First-principles data

Task: estimate the PBEsol result for monoclinic Zr7NbNi8BAs7 (Pm).
Answer: E_form -0.89 eV/atom

Task: estimate the r2SCAN result for Ag3TaS4 (P-43m).
Answer: E_form -0.58 eV/atom

Task: estimate the HSE06+D3 result for Cd2Al2Te5 (C2).
Answer: E_form -0.49 eV/atom

Q: What does r2SCAN give for triclinic Sr3SnNb8O24 (P1)?
A: The E_form is -2.98 eV/atom.

Task: estimate the r2SCAN result for tetragonal YCuTh2O5S (P4/nmm).
Answer: E_form -3.40 eV/atom

Task: estimate the r2SCAN result for tetragonal ScPt5Si (P4/mmm).
Answer: E_form -1.02 eV/atom

Q: What does r2SCAN give for rhombohedral Hf2Al4Si2C7 (R-3m)?
A: The E_form is -0.41 eV/atom.

Q: What does r²SCAN0 give for tetragonal Ca15PdO16 (P42/mmc)?
A: The E_form is -2.56 eV/atom.

Task: estimate the r2SCAN result for tetragonal GeS (P-421m).
Answer: E_form -0.20 eV/atom
In experiments on GeS (orthorhombic, Pnma), the formation enthalpy is -69 kJ/mol.

Q: What does r2SCAN give for Ba2LuH3O2 (Cccm)?
A: The E_form is -1.90 eV/atom.

Task: estimate the r²SCAN+rVV10 result for monoclinic Li3InGa2O6 (C2/m).
Answer: E_form -2.13 eV/atom

Q: What does r²SCAN+rVV10 give for orthorhombic RbKBeSiSe4 (F222)?
A: The E_form is -1.09 eV/atom.

Q: What does optB86b-vdW give for tetragonal Cs2PdTl2 (I4/mmm)?
A: The E_form is -0.10 eV/atom.

Q: What does PBEsol give for Ag2Ge13O24 (P21/c)?
A: The E_form is -1.58 eV/atom.

Task: estimate the r²SCAN+rVV10 result for cubic La27AcAs26 (Pm-3m) (ISPIN = 1).
Answer: E_form -1.43 eV/atom

Task: estimate the HSE06+D3 result for AgCuHgGeSe4 (I-4).
Answer: E_form -0.28 eV/atom